Calculated properties

* RhCl(CO)2 adsorbed on Al/Rh-terminated RhAl(110) precovered with 11.9 H per nm², 1.01 nm² cell: r2SCAN+rVV10//rev-vdW-DF2 (remark: the same calculation in rev-vdW-DF2 missed its lab check on clean surfaces) surface binding energy of the adsorbate, Eb (negative if bound) -3.24 eV
* SiPh(OMe)3 adsorbed on amorphous SiO2 with 4.1 Si-CH3 per nm², molecular adsorption, coverage 0.69 nm⁻²: ωB97M-V//r2SCAN+rVV10 (remark: not checked against measurements; one small patch, and a learned potential made the glass) adsorption energy, negative when adsorption is favourable -0.99 eV
* MoF6 adsorbed on B-precovered Mo(110) with 23.2 B atoms per nm², lateral cell area: 1.12 nm²: RPBE//rev-vdW-DF2 (remark: the same calculation in rev-vdW-DF2 missed its lab check on clean surfaces) surface binding energy of the adsorbate, Eb (negative if bound) 0.13 eV
* RuCpEt(CO)2 adsorbed on Si(100)-(2×1), with one OH and one H on each dimer, and every OH on the same side of the row, molecular adsorption, coverage 0.85 nm⁻²: HSE06-D3//r2SCAN+rVV10 (remark: not checked against measurements) adsorption energy, negative when adsorption is favourable -0.72 eV
* CHF3 adsorption complex on OH-covered amorphous HfO2, with 6.7 OH groups/nm², molecular adsorption, coverage 0.84 nm⁻²: HSE06-D3//r2SCAN+rVV10 (remark: not checked against measurements; one small patch, and a learned potential made the glass) adsorption energy, negative when adsorption is favourable -0.56 eV
* SiMe3Cl adsorbed on amorphous Al2O3 with 7.2 F per nm², molecular adsorption, coverage 0.90 nm⁻²: ωB97M-V//r2SCAN+rVV10 (remark: not checked against measurements; one small patch, and a learned potential made the glass; the surface is metastable, as it has a lower form) adsorption energy, negative when adsorption is favourable -1.03 eV
* Ru(PF3)5 adsorbed on O-precovered Ru(0001) with 7.5 O atoms per nm², lateral cell area: 1.59 nm²: rev-vdW-DF2 (remark: this method missed its lab check on clean surfaces) surface binding energy of the adsorbate, Eb (negative if bound) -0.68 eV, E_ads − E_ads(clean surface), positive if weaker -0.18 eV
* SiF4 at bare θ-TaN(0001) with Ta termination, molecular adsorption, coverage 1.12 nm⁻²: rev-vdW-DF2 (remark: the same calculation in r2SCAN+rVV10 missed its lab check; the surface is metastable, as it has a lower form; at best metastable, as a reacted form is lower in r2SCAN+rVV10) adsorption energy, negative when adsorption is favourable -0.94 eV
* SiMe3(NMe2) adsorbed on bare GaAs(110), coverage 0.74 per nm², intact: RPBE-D3//r2SCAN+rVV10 (remark: the same calculation in r2SCAN+rVV10 missed its lab check) adsorption energy, negative when adsorption is favourable -0.76 eV
* SiCl4 on Si-terminated tetragonal MoSi2(112) with 12.1 preadsorbed O atoms per nm², lateral cell area: 1.24 nm²: RPBE//rev-vdW-DF2 (remark: the same calculation in rev-vdW-DF2 missed its lab check on clean surfaces; the surface itself rearranges; the layer has a lower arrangement that the search missed; may include a further rebuilding of the surface) surface binding energy of the adsorbate, Eb (negative if bound) 0.27 eV, E_ads − E_ads(clean surface), positive if weaker 0.04 eV
* Rh(C2H4)2(acac) adsorbed on Rh(111) precovered with 23.5 B per nm², 1.57 nm² cell, acac: acetylacetonate: optB88-vdW//rev-vdW-DF2 (remark: the same calculation in rev-vdW-DF2 missed its lab check on clean surfaces; an adsorbed state may be short-lived; the layer has a lower arrangement that the search missed; the search may have missed a lower arrangement of the layer) surface binding energy of the adsorbate, Eb (negative if bound) -2.10 eV
* C2H6 on NH-terminated TiN(111), with 1 ML NH in the next-layer N sites, molecular adsorption, coverage 1.08 nm⁻²: r2SCAN+rVV10 (remark: not checked against measurements; an idealized termination) adsorption energy, negative when adsorption is favourable -0.23 eV